Calculated properties

Calculations on wurtzite ZnO with Mg on 4.17% of the cation sites (stress-free, one quasi-random Zn46Mg2O48 cell, single domain) with r²SCAN (remark: not checked against measurements) yield a stiffness tensor element c11 of 209 GPa, a stiffness tensor element c12 of 127 GPa, a stiffness tensor element c13 of 112 GPa, a stiffness tensor element c33 of 218 GPa and a stiffness tensor element c44 of 39 GPa. With GGA-PBEsol, we obtain for Hf0.5Zr0.5O2 in the polar orthorhombic phase (space group Pca2_1, No. 29) with uncompensated V_O on 3.12% of O sites ((111) film, +2% biaxial strain, Hf16Zr16O62 SQS cell, single domain, axis 1 = long axis, axis 3 ∥ P (fluorite reference)) (remark: not checked against measurements) a stiffness tensor element c11 of 313 GPa, a stiffness tensor element c22 of 353 GPa, a stiffness tensor element c33 of 333 GPa, a stiffness tensor element c23 of 108 GPa, a stiffness tensor element c13 of 88 GPa and a stiffness tensor element c12 of 116 GPa.